triclinic Fe2AgO4 in P-1, No. 2 was studied in r2SCAN, where its magnetic moment equals 0.00 μB/atom.